| Formula | Symmetry | Method | Result |
|---|---|---|---|
| K2MgBr6 | C2/m | r2SCAN+rVV10 | absolute value of the nuclear quadrupole coupling constant of magnesium 11.8 MHz; highest ν_NQR(Mg) 3.36 MHz |
| ZnGeO3 | Amm2 | DFT-r2SCAN | absolute value of the nuclear quadrupole coupling constant of germanium 53.4 MHz; highest ν_NQR(Ge) 8.89 MHz |
| NpAsS | P2_1/m | DFT-r2SCAN | absolute value of the nuclear quadrupole coupling constant of sulfur 2.94 MHz; highest ν_NQR(S) 1.47 MHz |
| Ca2LaAu2 | P4/mbm | DFT-r2SCAN | absolute value of the nuclear quadrupole coupling constant of lanthanum 26.5 MHz; highest ν_NQR(La) 5.67 MHz |
| Zr3SbS8 | R-3m | r2SCAN+rVV10 | absolute value of the nuclear quadrupole coupling constant of antimony 46.2 MHz; highest ν_NQR(Sb) 13.9 MHz |
| Cs2KTlAs2 | Ibam | r2SCAN+rVV10 | absolute value of the nuclear quadrupole coupling constant of arsenic 162 MHz; highest ν_NQR(As) 80.9 MHz |
| AlHS | Pnnm | r2SCAN+rVV10 | absolute value of the nuclear quadrupole coupling constant of hydrogen 0.072 MHz; highest ν_NQR(H) 0.055 MHz; electric field gradient Vzz at S -6.32 ×10²¹ V/m²; electric field gradient asymmetry η at the sulfur nucleus 0.07; absolute value of the nuclear quadrupole coupling constant of sulfur 10.6 MHz; highest ν_NQR(S) 5.31 MHz |
| SrRh2GeAs | I4mm | DFT-r2SCAN | absolute value of the nuclear quadrupole coupling constant of arsenic 40.6 MHz; highest ν_NQR(As) 20.3 MHz |
| C2H10Ga2Ge4N2O12 | P-1 | r2SCAN+rVV10 | absolute value of the nuclear quadrupole coupling constant of gallium 13.5 MHz; highest ν_NQR(Ga) 6.94 MHz; electric field gradient Vzz at C 3.63 ×10²¹ V/m²; electric field gradient asymmetry η at the carbon nucleus 0.42 |
| RbZnPuTe3 | Cmcm | r2SCAN+rVV10 | absolute value of the nuclear quadrupole coupling constant of zinc 9.22 MHz; highest ν_NQR(Zn) 2.66 MHz |
| SrGa2AlGe | Imm2 | DFT-r2SCAN | absolute value of the nuclear quadrupole coupling constant of aluminum 4.74 MHz; highest ν_NQR(Al) 1.40 MHz; electric field gradient Vzz at Ge -4.55 ×10²¹ V/m²; electric field gradient asymmetry η at the germanium nucleus 0.45; absolute value of the nuclear quadrupole coupling constant of germanium 21.6 MHz; highest ν_NQR(Ge) 3.54 MHz |
| Sr2LuOsO6 | P21/c | DFT-r2SCAN | absolute value of the nuclear quadrupole coupling constant of lutetium 153 MHz; highest ν_NQR(Lu) 31.9 MHz |
| Er3NiAl3Ge2 | P-62m | DFT-r2SCAN | absolute value of the nuclear quadrupole coupling constant of aluminum 5.99 MHz; highest ν_NQR(Al) 1.78 MHz; electric field gradient Vzz at Ge -9.77 ×10²¹ V/m²; electric field gradient asymmetry η at the germanium nucleus 0.00; absolute value of the nuclear quadrupole coupling constant of germanium 46.3 MHz; highest ν_NQR(Ge) 7.72 MHz |
| Ta2V3Fe | R-3m | DFT-r2SCAN | absolute value of the nuclear quadrupole coupling constant of vanadium 1.66 MHz; highest ν_NQR(V) 0.350 MHz; electric field gradient Vzz at Fe -1.25 ×10²¹ V/m²; electric field gradient asymmetry η at the iron nucleus 0.00 |
| CrMnP2 | P2_1/m | DFT-r2SCAN | absolute value of the nuclear quadrupole coupling constant of manganese 29.3 MHz; highest ν_NQR(Mn) 8.75 MHz |
| Li2ScSbO | P4/mmm | DFT-r2SCAN | absolute value of the nuclear quadrupole coupling constant of scandium 39.5 MHz; highest ν_NQR(Sc) 8.46 MHz; electric field gradient Vzz at Sb -7.84 ×10²¹ V/m²; electric field gradient asymmetry η at the antimony nucleus 0.00; absolute value of the nuclear quadrupole coupling constant of antimony 103 MHz; highest ν_NQR(Sb) 30.9 MHz |